At the r²SCAN+rVV10 on rev-vdW-DF2 geometries level, an ordered monolayer of the alkyne C6H10 (R-C≡CH → RCC* + ½ H2, R = butyl) on clean Cu(100) single-crystal surface (2-molecule cell, 5.26 molecules/nm²) (remark: not checked against measurements) shows a grafting energy per molecule from the vapour onto the ungrafted surface (favourable when negative) of -1.58 eV and a φ (uncoated substrate) of 4.66 eV.